Calculated properties

formula  case  theory  remark  core-level Ru 3d5/2 binding-energy shift (relative to Ru bonded to 10 C in gaseous Ru(C6H6)(chd), after adding the adsorbate-free surface's work function) [eV]  initial-state part of the Ru 3d5/2 shift (relative to Ru bonded to 10 C in gaseous Ru(C6H6)(chd), after adding the adsorbate-free surface's work function) [eV]  final-state (screening) part of the Ru 3d5/2 shift (relative to Ru bonded to 10 C in gaseous Ru(C6H6)(chd), after adding the adsorbate-free surface's work function) [eV]
bare RuAl(110)  Ru atom (bonded to 4 C, and to 2 Ru and 2 Al of the surface) of intact adsorbed (benzene)(1,3-cyclohexadiene)ruthenium, coverage 1.00 per nm²  r2SCAN ΔSCF on r2SCAN+rVV10 geometries  not checked against measurements; partly dissociated, with a bond stretched by over 18%; at best metastable, as a reacted form is lower; less sure for a transition metal in a compound  -1.15  1.50  -2.65